| compound | space group | functional | result |
|---|---|---|---|
| ThCo₂Sn₂ | P4/nmm, #129 | r2SCAN | mass density 9.79 g/cc; energy relative to the most stable decomposition products 89 meV/atom; E_coh 4.64 eV atom⁻¹; electronic density of states at the Fermi level N(EF) 0.57 per eV per atom |
| CrWF₆ | I4/m, #87 | r2SCAN with spin-orbit coupling in second variation | orbital moment mL of the most magnetic atom calculated with r²SCAN -0.016 Bohr magnetons |
| LuYN₂ | P4/mmm, #123 | HSE06 | calculated E_gap 0.99 eV |
| RbCu₃PdO₆ | P3̄m1, #164 | r2SCAN | mass density 3.99 g/cc; energy relative to the most stable decomposition products 20 meV/atom; E_coh 3.85 eV atom⁻¹; electronic density of states at the Fermi level N(EF) 0.30 per eV per atom |